Calculated properties

With r2SCAN+rVV10//rev-vdW-DF2, we obtain for the surface reaction CH2NH2(a) → CH2(a) + NH2(a) on NiSi(010) terminated by both Ni and Si atoms (cell with b < a < c) (remark: the same calculation in rev-vdW-DF2 missed its lab check) an activation energy from the adsorbed reactant of 1.30 eV.
With optB88-vdW//rev-vdW-DF2, we obtain for the reaction Mo(N(CH3)2)4* → Mo(N(CH3)2)3* + N(CH3)2* on Si-terminated tetragonal MoSi2(112) precovered with 4.8 I per nm² (1.65 nm² cell) (remark: the same calculation in rev-vdW-DF2 missed its lab check on clean surfaces' barriers; includes a transfer of charge that depends on the cell, and is probably overstated; the surface itself rearranges; the layer rearranges into a higher form than its reference, and a lower one may exist; only an estimate, as no saddle converged) an activation energy from the adsorbed reactant of 1.34 eV.